{"formula": "C9H6O2", "sg": "P-1", "xc": "r2SCAN+rVV10", "elastic constant C24 [GPa]": -7.4, "elastic constant C25 [GPa]": 2.0, "elastic constant C26 [GPa]": -3.1, "elastic constant C34 [GPa]": -7.6, "elastic constant C35 [GPa]": -3.0, "elastic constant C36 [GPa]": -4.0}